| crystal | method | remark | adsorption energy from the free atom, once it has entered or rearranged the surface [eV] |
|---|---|---|---|
| isolated Mo atom on 2×1-reconstructed Si(100) with each dimer atom capped by one H | r2SCAN+rVV10 | this method missed its lab check on metal adatoms; one such structure, met by chance | -3.420 |
| a single Rh adatom at a B step (with a triangular microfacet), with Ge in every second site of its edge, of Rh(111) | DFT (PBEsol) | the same calculation in r2SCAN+rVV10 missed its lab check on metal adatoms; the added element's arrangement is assumed; one such structure, met by chance | -6.537 |
| one Ir adatom on H-terminated Ru(0001) with H in every fcc hollow | r2SCAN+rVV10 | this method missed its lab check on metal adatoms; one such structure, met by chance | -5.418 |
| a single Ir adatom on Ir(111) with Pb in a quarter of its top layer | r2SCAN+rVV10 | this method missed its lab check on metal adatoms; a lower site may have been missed; the added element's arrangement is assumed; one such structure, met by chance | -8.091 |
| single Ir adatom on clean Ge(100)-p(2×2) with buckled dimers | r2SCAN+rVV10 | this method missed its lab check on metal adatoms; a lower site may have been missed; one such structure, met by chance | -6.845 |
| Ru/Ni(111) (single adatom, B step, triangular microfacet) | RPBE | the same calculation in r2SCAN+rVV10 missed its lab check on metal adatoms; one such structure, met by chance | -4.946 |
| Mo adatom at a close-packed step on Mo(110) with Al at alternate step-edge sites | r2SCAN+rVV10 | this method missed its lab check on metal adatoms; the slab's magnetism may be an artefact; the added element's arrangement is assumed; one such structure, met by chance | -5.555 |
| single Ru adatom on the Cu(100) surface whose outermost layer is one-quarter Si | r2SCAN+rVV10 | this method missed its lab check on metal adatoms; functionals disagree on its spin; the added element's arrangement is assumed; one such structure, met by chance | -5.421 |